Crystal, Space group, Case, Method, Remark, Result
NaSbSeTe, -, "2D sheet, -1.2% uniaxial strain along a shortest lattice vector", RPBE, -, reciprocal of the direction-averaged inverse hole effective mass 0.326 m_0; elastic strain energy 0.895 meV atom⁻¹; uniaxial stress (tension positive) -0.764 N/m
Al4PAs3, Pmm2, -1.6% biaxial strain in the (001) plane, GGA-PBEsol, -, reciprocal of the direction-averaged inverse hole effective mass 0.392 m_0; elastic strain energy 4.189 meV atom⁻¹; average of the two in-plane principal stresses (tension taken as positive) -1.889 GPa
ordered Cd0.4Zn0.6S0.8Se0.2, R3m, -2.4% biaxial strain in the (0001) plane, GGA-PBE, -, reciprocal of the direction-averaged inverse hole effective mass 0.331 m_0; elastic strain energy 9.308 meV atom⁻¹; average of the two in-plane principal stresses (tension taken as positive) -2.704 GPa
ordered PbHf0.5Zr0.5O3, P4/mmm, -, GGA-PBE, doubtful, reciprocal of the direction-averaged inverse hole effective mass 1.764 m_0
ordered Ga0.75Al0.25P, Pmm2, -2% uniaxial strain along [001], GGA-PBE, -, reciprocal of the direction-averaged inverse hole effective mass 0.243 m_0; elastic strain energy 2.478 meV atom⁻¹; uniaxial stress (tension positive) -1.793 GPa
CsCl-type CsAu, -, "+2.4% uniaxial strain along [001], other dimensions held", GGA-PBE, -, reciprocal of the direction-averaged inverse hole effective mass 0.245 m_0; elastic strain energy 1.387 meV atom⁻¹; uniaxial stress (tension positive) 0.440 GPa
Ge2SiN4, Cc, +3.38% shear strain between [010] and [001], GGA-PBEsol, doubtful, reciprocal of the direction-averaged inverse hole effective mass 1.343 m_0
ordered Hf0.75Zr0.25O2, Amm2, +1.6% uniaxial strain along [100], GGA-PBE, doubtful, reciprocal of the direction-averaged inverse hole effective mass 1.191 m_0
aktashite (Cu6Hg3As4S12), -, -3% uniaxial strain along [0001], r²SCAN+D3(BJ), -, reciprocal of the direction-averaged inverse hole effective mass 0.305 m_0; elastic strain energy 4.938 meV atom⁻¹; uniaxial stress (tension positive) -2.608 GPa
B2Nb2SO7, Cm, -2% biaxial strain in the (010) plane, GGA-PBEsol, -, reciprocal of the direction-averaged inverse hole effective mass 1.274 m_0; elastic strain energy 12.68 meV atom⁻¹; average of the two in-plane principal stresses (tension taken as positive) -10.09 GPa
MgZnSi2O6, Cm, -, GGA-PBEsol, doubtful, reciprocal of the direction-averaged inverse hole effective mass 2.071 m_0
W2MoO9, P-3m1, -, GGA-PBEsol, doubtful: the gap is so narrow that the bands may be inverted, reciprocal of the direction-averaged inverse hole effective mass 1.674 m_0